According to PBEsol, WO3 (Pm-3m) (+1.5% biaxial strain in the (110) plane) (remark: doubtful) has a directionally averaged hole effective mass (harmonic mean) of 1.718 m_e. At the r2SCAN level, CsCa4AsO3 (P-6m2, hexagonal) shows a directionally averaged hole effective mass (harmonic mean) of 2.128 m_e. At the r2SCAN level, KInP2S7 (C2) shows a directionally averaged hole effective mass (harmonic mean) of 1.030 m_e. At the PBEsol level, GaAlN2 (Pmn21) (remark: doubtful) shows a directionally averaged hole effective mass (harmonic mean) of 0.856 m_e. According to PBE, Al5NP4 (Imm2, orthorhombic) (+1.6% uniaxial strain along [010]) has a directionally averaged hole effective mass (harmonic mean) of 0.453 m_e, a ΔE vs. the undeformed cell of 2.047 meV atom⁻¹ and an axial stress under uniaxial loading (tensile positive) of 2.240 GPa. At the PBE+D3(BJ) level, ordered In0.5Al0.5N (Pmn2_1, orthorhombic) (+3% biaxial strain in the (001) plane) shows a directionally averaged hole effective mass (harmonic mean) of 0.425 m_e. At the r2SCAN level, wurtzite AlN (P63mc) shows a directionally averaged hole effective mass (harmonic mean) of 0.672 m_e. At the r2SCAN level, ordered Ba0.5Sr0.5ZrO3 (P4/mmm, tetragonal) (remark: doubtful) shows a directionally averaged hole effective mass (harmonic mean) of 1.239 m_e. At the PBE level, ordered Hf0.5Zr0.5GeO4 (Pmm2, orthorhombic) shows a directionally averaged hole effective mass (harmonic mean) of 1.720 m_e. At the PBEsol level, ordered In0.4Ga0.2Al0.4N (R3m, rhombohedral) shows a directionally averaged hole effective mass (harmonic mean) of 0.433 m_e. According to LDA, AlB2N2P (Cm, monoclinic) (remark: doubtful) has a directionally averaged hole effective mass (harmonic mean) of 0.528 m_e. At the LDA level, thortveitite-type Zn2V2O7 (-3.6% uniaxial strain along [100], other dimensions held) (remark: doubtful) shows a directionally averaged hole effective mass (harmonic mean) of 2.680 m_e. According to PBEsol, ScBi2FeO6 (R3, rhombohedral) (+1.2% uniaxial strain along [0001]) (remark: doubtful) has a directionally averaged hole effective mass (harmonic mean) of 3.042 m_e. According to PBE, CdZnNbVO7 (P1, triclinic) (-1% biaxial strain in the (001) plane) has a directionally averaged hole effective mass (harmonic mean) of 2.499 m_e, a ΔE vs. the undeformed cell of 1.330 meV atom⁻¹ and a ⟨σ∥⟩ (tension positive) of -1.456 GPa. According to revPBE, ordered Mg0.5Zn0.5Se (P3m1, trigonal) has a directionally averaged hole effective mass (harmonic mean) of 0.363 m_e. According to r2SCAN, Si6GeC5 (P31m, trigonal) (-1.5% uniaxial strain along [11-20]) has a directionally averaged hole effective mass (harmonic mean) of 0.527 m_e, a ΔE vs. the undeformed cell of 3.416 meV atom⁻¹ and an axial stress under uniaxial loading (tensile positive) of -6.156 GPa. At the PBE level, KYF4 (R-3m) (remark: doubtful) shows a directionally averaged hole effective mass (harmonic mean) of 4.332 m_e. According to PBEsol, SiZr2TiO8 (I-4, tetragonal) (remark: doubtful) has a directionally averaged hole effective mass (harmonic mean) of 2.304 m_e. According to PBEsol, LaScO3 (C2/m, monoclinic) has a directionally averaged hole effective mass (harmonic mean) of 1.608 m_e. At the PBE level, ordered NaTa0.5Nb0.5O3 (P4/mmm, tetragonal) (remark: doubtful) shows a directionally averaged hole effective mass (harmonic mean) of 1.643 m_e. According to PBEsol, KLaSn2O6 (Amm2) (-2% biaxial strain in the (010) plane) (remark: doubtful) has a directionally averaged hole effective mass (harmonic mean) of 1.711 m_e. At the rev-vdW-DF2 level, W3MoS2Se6 (P3m1) (-2.4% uniaxial strain along [11-20]) shows a directionally averaged hole effective mass (harmonic mean) of 1.085 m_e. At the WC level, Sr3Hf2SnO9 (P-3m1, trigonal) (-0.8% biaxial strain in the (0001) plane) shows a directionally averaged hole effective mass (harmonic mean) of 1.171 m_e. According to PW91, Y2AlN3 (C2/m, monoclinic) has a directionally averaged hole effective mass (harmonic mean) of 0.352 m_e.